Computed values

Ag₃LuO₆(0001) [#152], slab: large | the study of adsorption in HSE06 (starting from r²SCAN's structures) | OH adsorption energy (HSE06) 1.96 eV
Aurivillius-phase SrBi2Ta2O9 [Cmc21], (100) surface | the study of adsorption in HSE06 (starting from r²SCAN's structures) | OH adsorption energy (HSE06) 2.18 eV
Ba10Ni5Ta4O30 [R-3m], (0001) surface, slab: large | the study of adsorption in HSE06 (starting from r²SCAN's structures) | OH adsorption energy (HSE06) 2.19 eV